Computed values

At the DFT-r2SCAN level, Al1 N2 Zr3 in P63/mmc (temperature: 1300, phases: crystal) shows a V_cryst (AIMD, 1300 K) of 15.45 Å3/atom. According to DFT-r2SCAN, Hf2Fe3Si in P63/mmc (temperature: 1300, phases: crystal) has a V_cryst (AIMD, 1300 K) of 14.81 Å3/atom.